| Formula | Space group | Case | Theory | Remark | Largest spin moment on one atom [μB] |
|---|---|---|---|---|---|
| CuTa2O6 | P-1 | (100) surface, 10.9 Å film | r2SCAN meta-GGA | not the ground state | 0.700 |
| K2MnH6 | Fm-3m | - | HSE06 hybrid DFT | - | 2.672 |
| Cs2NpBr6 | Fm-3m | - | r2SCAN meta-GGA | not the ground state | 2.970 |
| NiF3 | - | (11-20) film, about 10 Å thick, with Cl for the outermost F | HSE03 | - | 1.723 |